DFT-HSE06 gives Ti4Mg2CN(11-20) in P-3m1 (7.6 Å thick) an electronic density of states near the Fermi level (within about 0.2 eV) of 0.505 states/eV per atom.